Computed values

With DFT-HSE06, we obtain for C incorporated on the N sublattice in hexagonal BN (at the measured lattice, charge 0, spin 1/2, about D3h symmetry, nucleus: B with 3 N at 1.44 to 1.46 Å, 2.9 Å from the atom with the most spin, mean of 3 alike) (remark: in a test radical the isotropic part was over 25% off the all-electron value) an isotropic ¹¹B hyperfine coupling a of -1.31 MHz and an axial ¹¹B hyperfine coupling b (A∥ = a + 2b) of -0.52 MHz.